Computed values

Calculations on LiSrBi in Pnma with DFT-LDA (remark: doubtful: it includes the strain energy of another functional's geometry) yield a formation energy per atom of -0.9 eV per atom.
Calculations on Ta5Nb3C4 in Cm with TPSS (remark: doubtful: it includes the strain energy of another functional's geometry) yield a formation energy per atom of -0.6 eV per atom.
Calculations on MnP-type ZrTe in Pnma with HSE06 hybrid DFT yield a formation energy per atom of -1.0 eV per atom.
With r2SCAN meta-GGA, we obtain for tetragonal ordered Hf0.8Ti0.2N in I4/m a formation energy per atom of -1.9 eV per atom.
With mBEEF, we obtain for chalcopyrite ZnGeP2 in I-42d a formation energy per atom of -0.2 eV per atom. In the lab, it shows a formation enthalpy of -96.7 kJ/mol.
With r2SCAN meta-GGA, we obtain for orthorhombic Sn2Pb2GeSTe4 in Imm2 a formation energy per atom of -0.3 eV per atom.
Calculations on BaIrO5 in P-1 with MS-PBEl (remark: doubtful: it includes the strain energy of another functional's geometry) yield a formation energy per atom of -1.1 eV per atom.
Calculations on orthorhombic Au3Ag2BiIn2 in Fmmm with DFT (PBEsol) yield a formation energy per atom of 0.0 eV per atom.
Calculations on orthorhombic ScZr2Al3 in Imma with HSE06 hybrid DFT (remark: doubtful: it includes the strain energy of another functional's geometry) yield a formation energy per atom of -0.5 eV per atom.
With vdW-DF-cx, we obtain for monoclinic LiZnCl3 in C2/m a formation energy per atom of -1.5 eV per atom.
With DFT-LDA, we obtain for orthorhombic TaIr5 in Cmmm a formation energy per atom of -0.4 eV per atom.
With mBEEF, we obtain for a nanosheet of monoclinic In3Ga3SeTe5 in Cm (1 layer) (remark: doubtful: it includes the strain energy of another functional's geometry) a formation energy per atom of -0.4 eV per atom.
With r2SCAN+D3(BJ), we obtain for monoclinic Ta2W3S10 in Cm a formation energy per atom of -1.1 eV per atom.
With DFT-LDA, we obtain for orthorhombic ordered BeCu2Si0.5Ge0.5Se4 in Imm2 (remark: doubtful: it includes the strain energy of another functional's geometry) a formation energy per atom of -0.3 eV per atom.
With LAK, we obtain for monoclinic ordered Ba1.5Sr1.5TaN3 in Pm (remark: doubtful: it includes the strain energy of another functional's geometry) a formation energy per atom of -1.0 eV per atom.
Calculations on a nanosheet of monoclinic InSbS3 in C2/m (1 layer) with rVV10 yield a formation energy per atom of -0.4 eV per atom.
With DFT (PBEsol), we obtain for tetragonal Fe4Pt5Ni in P4/mmm a formation energy per atom of -0.2 eV per atom.
Calculations on monoclinic Co3Ga2SnGe in C2/c with r2SCAN meta-GGA yield a formation energy per atom of 0.0 eV per atom.
With HSE06 hybrid DFT, we obtain for monoclinic Ag2HgGeS3Te in Cm a formation energy per atom of -0.3 eV per atom.
With r2SCAN meta-GGA, we obtain for RuCo5Cu2 in Immm a formation energy per atom of 0.1 eV per atom.
Calculations on GaB2As2Sb in Imm2 with PET-MAD-S 1.6 (machine-learned potential) yield a formation energy per atom of 0.1 eV per atom.
Calculations on monoclinic Al2B6P2Sb5As in Cm with PET-MAD-S 1.6 (machine-learned potential) yield a formation energy per atom of 0.3 eV per atom.
Calculations on monoclinic ordered Cd0.5Zn0.5Se0.75Te0.25 in C2 with HSE06 hybrid DFT (remark: doubtful: it includes the strain energy of another functional's geometry) yield a formation energy per atom of -0.7 eV per atom.
With DFT (PBEsol), we obtain for monoclinic ordered Si0.5Ge0.5 in Cm a formation energy per atom of 0.0 eV per atom.